Compound  Space group  Case  Theory  Remark  Result
orthorhombic strontium hafnium oxide (SrHfO₃)  No. 63  ruthenium on the strontium site (4-fold site), 1 in 8  PBEsol  -  ΔE_sub 8.72 eV
monoclinic strontium tellurate (SrTeO₄)  No. 15  (001) surface plane, 4.1 Å film  r2SCAN  -  ionization potential (IP) 6.09 eV
trigonal Ba₂MnSe₆Ti  No. 164  -  r2SCAN  not the ground state  DOS within ~0.2 eV of E_F 0.273 states/eV per atom; degree of spin polarisation around E_F 3.27 %; max. atomic spin moment m_s 3.082 μ_B
rhombohedral LaAlO3  R-3c  Nb substituting for La, 1 in 8  PBEsol  -  cell parameter a 5.343 Å; cell parameter along the c axis 13.05 Å; ΔV_atom/V_atom -0.326 %
rhombohedral C₄Hf₂MoNb  No. 160  (112̄0) surface plane, 4.8 Å film  HSE06  -  E_vac − E_F 3.85 eV
Ag2PdCoF6  P-1  -  r2SCAN  -  VRH shear modulus G 16.32 GPa; Young's modulus E in the Hill approximation 45.00 GPa; max. atomic spin moment m_s 2.690 μ_B; Poisson's ratio (Hill) 0.379; longitudinal wave velocity of the polycrystalline aggregate 3.653 km s⁻¹; shear sound speed (polycrystalline) 1.613 km s⁻¹
SrNiF4  Cmc21  (010) surface, 7.2 Å film  HSE06  not the ground state  max. atomic spin moment m_s 1.793 μ_B
orthorhombic ordered Sn₀.₅GeSi₁.₅N₄  No. 44  neutral silicon vacancy (4-fold site), 28-atom cell, from the pure elements  LDA  doubtful: it includes the strain energy of another functional's geometry  formation energy 8.18 eV